Calculated properties

When the (100) surface of Zr4TaC4 (I4/m) (14.5 Å film) is calculated with vdW-DF3-opt2, the work function is 3.59 eV.
We ran DFT-PBEsol on the (110) surface of Nb2CrRuN2 (P4mm) (6.4 Å film) and found that its work function is 3.85 eV.
When a (010) slab of monoclinic Sb3Te2Se2 (No. 12) (10.7-Å-thick slab) is calculated with DFT-PBEsol (remark: doubtful), the work function is 4.44 eV.
We ran DFT-r2SCAN on a (110) slab of cubic TaO (No. 221) (15.8-Å-thick slab) and found that its work function is 3.39 eV.